DFT results

The reaction Sn(DME)* + 4 F* → Sn vacancy + SnF4(DME)(g) (DME = 1,2-dimethoxyethane) at a top Sn atom (originally bonded to 5 O and 1 F) on fluorinated rutile SnO2(110), with 9.3 F per nm² (1.29 nm² cell) was studied in RPBE//r2SCAN+rVV10 (remark: not checked against measurements; a state may be metastable; sensitive to the slab's thickness), where its desorption energy of the volatile etch product equals -0.12 eV.
Within rev-vdW-DF2//r2SCAN+rVV10, the reaction Sn(N2H4)* + 4 F* → Sn vacancy + SnF4(N2H4)(g) at a top Sn atom (originally bonded to 6 F) on SnF4(001) (1.65 nm² cell) (remark: not checked against measurements) is found to have a desorption energy of the volatile etch product of 3.89 eV.
The reaction Hf(OH)* + 3 F* → Hf vacancy + HfF3(OH)(g) at a top Hf atom (originally bonded to 6 F; already out on the surface, 6.3 Å from its lattice site) on fluorinated (-111)-oriented slab of monoclinic HfO2 with 18.3 × 10¹⁴ fluorine atoms per cm² (rebuilt surface structure, A_cell = 1.31 nm²) was studied in HSE06-D3(BJ)//r2SCAN+rVV10 (remark: not checked against measurements; the surface has many rebuilt forms, and lower ones may exist; the surface is metastable, as it has a lower form), where its desorption energy of the volatile etch product equals 2.57 eV.
The reaction YCl3(N2H4)* + 3 H* (on O) → Y vacancy holding 3 H + YCl3(N2H4)(g) at a top Y atom (originally bonded to 5 O) on bare bixbyite Y2O3(111) (1.94 nm² cell) was studied in RPBE//r2SCAN+rVV10 (remark: not checked against measurements; a state may be metastable), where its desorption energy of the volatile etch product equals 3.61 eV.
The reaction Al(OH)2* + F* → Al vacancy + AlF(OH)2(g) at a top Al atom (originally bonded to 6 F) on α-AlF3(01-12) at its sixfold site (1.92 nm² cell) was studied in rev-vdW-DF2//r2SCAN+rVV10 (remark: not checked against measurements), where its desorption energy of the volatile etch product equals 5.57 eV.
The reaction Cu(PF3)2* + 2 Cl* → Cu vacancy + CuCl2(PF3)2(g) at a top Cu atom (originally bonded to 4 Cl) on CuCl2(001) (in-plane supercell area: 1.67 nm2) was studied in rev-vdW-DF2//r2SCAN+rVV10 (remark: not checked against measurements; a lower magnetic state may exist; an electron also moves, which the equation doesn't show; another spin state is close in energy; its electronic state is in doubt), where its desorption energy of the volatile etch product equals 1.88 eV.
The reaction CaCl2(NH3)2* + 2 H* (on O) → Ca vacancy holding 2 H + CaCl2(NH3)2(g) at a top Ca atom (originally bonded to 5 O) on bare CaO(100) (1.37 nm² cell) was studied in HSE06-D3(BJ)//r2SCAN+rVV10 (remark: not checked against measurements; a state may be metastable), where its desorption energy of the volatile etch product equals 3.52 eV.
Within rev-vdW-DF2//r2SCAN+rVV10, the reaction GaBr* + 2 F* → Ga vacancy + GaF2Br(g) at a top Ga atom (originally bonded to 6 F) on six-coordinated surface site of GaF3(01-12) (in-plane supercell area: 2.01 nm2) (remark: not checked against measurements) is found to have a desorption energy of the volatile etch product of 3.42 eV.